SmNi2P2 in Fmmm (+3% biaxial strain in the (001) plane, other dimensions held) was studied in MS0 (remark: doubtful: the run may have ended in a false, metastable or unconverged electronic or spin state), where its largest spin moment on one atom equals 3.902 μB.